r2SCAN-D4//PBE0-D3(BJ) run on gaseous Ru(iPr-amd)2, iPr-amd: N,N'-diisopropylacetamidinato finished: broken-symmetry singlet–triplet energy difference, E(BS singlet) − E(triplet) = 30.6 kJ mol⁻¹
r2SCAN-D4//ωB97X-D3(BJ) run on gas-phase dissociative electron attachment e⁻ + Ti(NHMe)(OMe)3 → Ti(NHMe)(OMe)2 + OCH3⁻ (remark: not checked against measurements) finished: thermochemical threshold at 0 K = 2.71 eV
r2SCAN+rVV10 run on a-SiO2 slab with 4.1 surface OH per nm², reaction [CO2]H* + RuO4 → [CO2]ORuO2(OH)* at a full inhibitor layer of HCOOH (bound by HCOOH + OH* → CHO2* + H2O; 4.1 per nm²), A = 1.45 nm² per cell (remark: not checked against measurements; one patch of a glass that a learned potential made; the slab has a lower form) finished: ΔE_r for forming the adsorbed products from the non-interacting reactants = -2.48 eV
B2GP-PLYP-D3(BJ)//ωB97X-D3(BJ) run on electron-impact fragmentation of CHI gas into the cation CH⁺ and the atomic anion I⁻ (remark: not checked against measurements; a ground state's spin is unsure) finished: thermochemical threshold at 0 K = 10.48 eV
LAK on r2SCAN geometries run on amorphous InGaZnO4 (cooled at 270 K/ps), In atom (neighbours O at 2.03, 2.13, 2.14, 2.14 and 2.59 Å; nearest metal In at 3.15 Å; 5.29 Å from the defect) at an O vacancy holding one H (charge 0; as H on metal; the missing O was bonded to 2 In, 1 Ga and 1 Zn; nearest metals Ga at 1.8 Å, Zn at 1.8 Å, In at 2.3 Å, In at 3.5 Å and In at 3.6 Å) (remark: not checked against measurements; a learned potential made the glass; the isotropic part lacks core polarization; this form is never the stable one in HSE06) finished: isotropic ¹¹⁵In HFCC = 223 MHz, principal value of A(¹¹⁵In) with the smallest magnitude = 202 MHz, ¹¹⁵In hyperfine coupling tensor principal component (intermediate in magnitude) = 205 MHz, ¹¹⁵In hyperfine interaction along the principal axis of strongest coupling = 261 MHz
GGA-PBEsol run on a single Zn adatom on one layer of pseudomorphic Zn on Cu(111) (remark: the same calculation in r2SCAN+rVV10 missed its lab check on metal adatoms; the added element's arrangement is assumed) finished: E_ad, free-atom reference (negative for exothermic adsorption) = -0.547 eV
DD-PBE0 on HSE06 geometries run on monoclinic HfO2, nitrogen–fluorine defect pair (N_i–F_O), q = +1, S = 1/2, 3-fold coordinated O site with a mean Hf–O distance of 2.08 Å, approximate C1 symmetry (remark: this charge is never the stable one) finished: total fluorine spin population = 0.00 electrons, total hafnium spin population = -0.01 electrons, total nitrogen spin population = 0.72 electrons, total oxygen spin population = 0.29 electrons
r2SCAN with HSE06 band edges + a polaron self-interaction correction run on alpha-Ga2O3 (space group R-3c), B on Ga's site finished: ZPL energy for electron capture by the +1 charge state = 3.23 eV, Franck-Condon shift d_FC for capture of an electron by a center of charge +1 = 1.17 eV, avg. phonon energy (e⁻ capture at q = +1) = 56 meV, lower bound on the Huang–Rhys factor S for electron capture in charge state +1 = 21.1, classical barrier height E_b for radiationless electron capture at defect charge +1 = 0.90 eV, luminescence band width at 300 K for capture of an electron by the defect with charge +1 = 0.68 eV
PBEsol on r2SCAN+rVV10 geometries run on (110) slab in vacuum with 10 cation layers cleaved from bulk rock-salt MgO (space group Fm-3m), 2 by 2 cell, each surface having taken up 1 NH3 for every 50 Å² (remark: not checked against measurements; sensitive to the arrangement of H) finished: absolute vacuum-level difference between the two surfaces = 0.00 eV
rev-vdW-DF2 run on SiF2I2 adsorbed on C54-TiSi2(111) with Si termination (remark: this method missed its lab check on binding energies) finished: harmonic Gibbs free energy of adsorption at 10 Pa and 200 °C = 0.85 eV, harmonic Gibbs free energy of adsorption at 10 Pa and 300 °C = 1.11 eV, harmonic Gibbs free energy of adsorption at 10 Pa and 400 °C = 1.37 eV
r2SCAN+rVV10//rev-vdW-DF2 run on CO2(ads) → CO(ads) + O(ads) on the Mo(110) surface (remark: not checked against measurements) finished: reaction energy at infinite separation of the adsorbed species = -1.56 eV
B2GP-PLYP-D3(BJ)//ωB97X-D3(BJ) run on gas-phase dissociation V(O)Me → VO + CH3 (remark: not checked against measurements) finished: BDE at 0 K = 2.24 eV
ωB97M-V/SMD//B3LYP-D4 run on the aqueous reaction Si(CH3)3(OSi(CH3)2(OSi(CH3)3)) + H2O → Si(OH)(CH3)3 + Si(CH3)3(OSi(OH)(CH3)2), undissociated molecules at 1 mol/L in pure water, no explicit solvent (remark: checked against only a few measurements) finished: reaction free energy at 25 °C = 5.6 kJ mol⁻¹, change in electronic energy on reaction = 31.9 kJ mol⁻¹
GGA-PBEsol run on NiAs-type PtBi (remark: not checked against measurements) finished: (ħω_p,a)² = 55.8 eV², squared Drude plasma frequency (ħω_p)² along c = 41.1 eV²
HSE06 run on beta-Si3N4, oxygen–magnesium defect pair (ON–MgSi), charge 0, spin 1/2, on the N site with 3 Si at a mean 1.74 Å, about C1 symmetry, nucleus: N with 3 Si at 1.74 to 1.77 Å, 2.85 Å from the atom with the most spin finished: isotropic part of the nitrogen-14 hyperfine tensor = 6.45 MHz, ¹⁴N anisotropic hyperfine constant b (A∥ = a + 2b) = 5.19 MHz, C_Q(¹⁴N) = -1.43 MHz, asymmetry of the EFG tensor = 0.08, atomic spin population (Voronoi partitioning) = 0.090 electrons, net s-electron spin within the atom's projector augmented-wave sphere = 0.003 electrons
r²SCAN run on bcc W(110) with one adsorbed Ru atom per cell, 114 Å² surface cell (remark: not checked against measurements) finished: fraction of reflected electrons with conserved in-plane wavevector = 0.75, fraction of electrons reflected into a different band = 0.16
rev-vdW-DF2 run on clean (111) facet of Cu2O, ordered monolayer of the alcohol C8H18O (R-OH → RO* + H*, R = octyl, H* on a surface anion), 3.23 molecules/nm², 1 per cell (remark: a non-stoichiometric surface may be more stable; protons moved, so the layer isn't quite the equation's product; includes a rearrangement of the surface) finished: number of gauche defects in the tails = 0 per cell, average number of bonds to the surface = 1 per molecule, adsorbate–surface O–Cu bond length = 1.95 Å
CCSD(T)//ωB97X-D3(BJ) run on gas-phase electron-impact dissociative ionization AlH2Cl + e⁻ → H⁺ + AlHCl + 2e⁻ (remark: not checked against measurements) finished: thermochemical threshold at 0 K = 17.18 eV
GGA-PBEsol run on polar orthorhombic (Pca21) HfO2 with Ti on 6.25% of the cation sites, (111) film at -3% biaxial strain, one quasi-random Hf30Ti2O64 cell (remark: not checked against measurements) finished: ε_r^S (static, mean) = 22.3, clamped out-of-plane dielectric constant of the film (static) = 24.8, ε_∞ (mean) = 5.32, clamped static relative permittivity along a (long axis) = 19.9, ε_22(0), electronic plus ionic, at fixed strain = 24.2, low-frequency dielectric constant along [001], the polar axis, at constant strain = 22.8
LAK on r2SCAN geometries run on non-crystalline Ga-Zn oxide of metal composition Ga:Zn = 1:1, Zn atom (neighbours O at 1.88, 1.97 and 2.01 Å; nearest metal Zn at 2.81 Å; 1.7 Å from the defect) at an O vacancy (charge +1; the missing O was bonded to 1 Ga and 3 Zn; nearest metals Zn at 1.6 Å, Zn at 1.7 Å, Zn at 2.4 Å, Ga at 3.1 Å and Ga at 3.3 Å) (remark: a learned potential made the glass; this form is never the stable one in HSE06) finished: s-channel spin population in the atom's projector augmented-wave sphere = 0.064 electrons, p-orbital spin population in the atom's PAW sphere = 0.064 electrons, d spin density integrated over the atom's PAW sphere = 0.005 electrons
DD-PBE0 on HSE06 geometries run on bixbyite In2O3, native oxygen interstitial (O_i), charge -1, spin 1/2, about C1 symmetry, nucleus: O with 4 In at 2.15 to 2.43 Å and 1 O at 2.23 Å, part of the defect and with the most spin (remark: this charge is never the stable one) finished: isotropic hyperfine parameter a for ¹⁷O = -38.8 MHz, ¹⁷O anisotropic hfi parameter (A∥ − a)/2 = -103 MHz, eQV_zz/h at the ¹⁷O nucleus = -12.2 MHz, atomic spin population (Voronoi partitioning) = 0.658 electrons
r²SCAN run on Si (space group Fd-3m, #227), ordered alloy with B substituting for 1 of 32 Si atoms, charge-neutral Si31B cell with I-43m symmetry, under [111] uniaxial tensile stress, remaining stresses zero (remark: past the peak, where the crystal may have given way) finished: stored elastic energy at 17.2% elongation = 266.4 meV/atom
transition-state theory on PBEsol run on a single Ru adatom on Ru(0001) with Mg in a quarter of its top layer (remark: not checked against measurements; the added element's arrangement is assumed; the prefactor is assumed, and may be tenfold off) finished: adatom-surface atom exchange rate per path at 25 °C = 7e-29 s⁻¹, adatom-surface atom exchange rate per path at 100 °C = 1.1e-20 s⁻¹, adatom-surface atom exchange rate per path at 250 °C = 2.4e-11 s⁻¹, adatom-surface atom exchange rate per path at 400 °C = 3.7e-06 s⁻¹
HSE06 on r2SCAN geometries run on an extra Li atom in amorphous Zr2Al2O7, charge +1, mean over cells (remark: not checked against measurements; a learned potential made the glass) finished: migration barrier over 10 Å from the lowest-energy site = 2.06 eV
PBE0-D3(BJ)//ωB97X-D3(BJ) run on electron-impact fragmentation of GeHF gas into the cation GeH⁺ and the atomic anion F⁻ (remark: not checked against measurements) finished: thermochemical threshold at 0 K = 9.77 eV
r2SCAN+rVV10 run on Ir single atom + V_Se(top) in free-standing GaSe monolayer, at its most stable site finished: total magnetization = 1 Bohr magnetons
ωB97M-V/SMD//B3LYP-D4 run on aqueous Si(OSiH3)2(OH)-Cl, before any attack on the bond shown by the dash finished: Wiberg bond index (WBI) for the Si-Cl bond to the departing group = 0.83, IAO-derived charge of the silicon center = 1.80 e, intrinsic atomic orbital (IAO) charge of the departing chlorine = -0.38 e, HOMO eigenvalue = -11.177 eV, LUMO eigenvalue (state may have diffuse character) = 0.608 eV
PBE0-D3(BJ)//ωB97X-D3(BJ) run on gas-phase ion-pair formation e⁻ + Bi(NMe2)3 → Bi(NMe2)2⁺ + NMe2⁻ + e⁻ (remark: not checked against measurements) finished: thermochemical threshold at 0 K = 7.55 eV
LDA run on GaN (wurtzite), Sc content 41.7% of cation sites, (0001) film, -2% epitaxial strain, one Ga28Sc20N48 SQS supercell (remark: the same calculation in r2SCAN+rVV10 missed its lab check) finished: high-frequency dielectric constant perpendicular to the c axis = 6.21, electronic dielectric constant along [0001] = 6.42
HISS run on Si dangling bond (backed by one Ge, one O and one Si) with added OH near the interface of HfO2/SiO2 on Si0.75Ge0.25(001) strained to Si, 0.6 Å into the Si0.75Ge0.25 from interface 1, its upper (001) face against SiO2 (remark: one site in one model; the site was built around H, so may be tight; a lower structure may be missing; not checked against measurements) finished: OH binding energy (positive = bound) vs. the free radical, charge state 0 before and after = 4.92 eV, binding energy (positive if bound) relative to a free OH radical (Fermi level at the VBM of Si0.75Ge0.25) = 4.58 eV, binding energy (positive if bound) relative to a free OH radical (Fermi level at mid-gap of Si0.75Ge0.25) = 4.92 eV, binding energy (positive if bound) relative to a free OH radical (Fermi level at the CBM of Si0.75Ge0.25) = 4.92 eV
B2GP-PLYP-D3(BJ)//ωB97X-D3(BJ) run on reaction BH(NH2)(g) + e⁻ → BH⁺(g) + NH2⁻(g) + e⁻ (remark: not checked against measurements) finished: thermochemical threshold at 0 K = 13.99 eV
rev-vdW-DF2//r2SCAN+rVV10 run on NH3 adsorbed on GaN(10-10), with one F on each top Ga and one H on each top N, coverage 1.01 per nm², intact (remark: not checked against measurements) finished: E_ad (negative values indicate attraction to the surface) = -0.65 eV